At the GGA-PBEsol level, randomly distributed substitutional Nb on Al sites in Nb$_{3}$Al (Pm$\bar{3}$n) (6.2 defects per 100 lattice sites, i.e. 25% of the Al sublattice) shows an RMS atomic displacement from lattice sites of 0.04 Å and a maximum principal strain of any cell against the equal-volume ideal crystal, uncertainty up to 2 percentage points of 0.1 %. At the GGA-PBEsol level, randomly distributed substitutional W on Ta sites in Ta (Im$\bar{3}$m) (25.0 defects per 100 lattice sites) shows an RMS atomic displacement from lattice sites of 0.04 Å and a maximum principal strain of any cell against the equal-volume ideal crystal, uncertainty up to 2 percentage points of 0.2 %. At the GGA-PBEsol level, randomly distributed substitutional Cu on Ru sites in Ru (P6$_{3}$/mmc) (6.2 defects per 100 lattice sites) shows an RMS atomic displacement from lattice sites of 0.02 Å and a maximum principal strain of any cell against the equal-volume ideal crystal, uncertainty up to 2 percentage points of 0.3 %. At the GGA-PBEsol level, randomly distributed substitutional Al on Zr sites in Zr$_{3}$Al (Pm$\bar{3}$m) (5.8 defects per 100 lattice sites, i.e. 8% of the Zr sublattice) shows an RMS atomic displacement from lattice sites of 0.07 Å and a maximum principal strain of any cell against the equal-volume ideal crystal, uncertainty up to 2 percentage points of 0.3 %. According to GGA-PBEsol, randomly distributed substitutional Ta on Al sites in NiAl (Pm$\bar{3}$m) (starting from ferromagnetic order, with defects on 12% of aluminum positions, or 6.1 out of 100 sites in the crystal) has an RMS atomic displacement from lattice sites of 0.05 Å and a maximum principal strain of any cell against the equal-volume ideal crystal, uncertainty up to 2 percentage points of 0.9 %. At the GGA-PBEsol level, randomly distributed substitutional Ag on Al sites in Al (Fm$\bar{3}$m) (5.8 defects per 100 lattice sites) shows an RMS atomic displacement from lattice sites of 0.01 Å and a maximum principal strain of any cell against the equal-volume ideal crystal, uncertainty up to 2 percentage points of 0.8 %. At the GGA-PBEsol level, randomly placed Co atoms on Cu sites in CuAl2 (I4/mcm) (2.9 per 100 lattice sites, or 9% of the Cu sites) shows an RMS atomic displacement from lattice sites of 0.05 Å and a maximum principal strain of any cell against the equal-volume ideal crystal, uncertainty up to 2 percentage points of 0.6 %. At the GGA-PBEsol level, randomly distributed substitutional Ru on Al sites in RuAl (Pm$\bar{3}$m) (starting from ferromagnetic order, with defects on 12% of aluminum positions, or 6.1 out of 100 sites in the crystal) shows an RMS atomic displacement from lattice sites of 0.06 Å and a maximum principal strain of any cell against the equal-volume ideal crystal, uncertainty up to 2 percentage points of 0.4 %.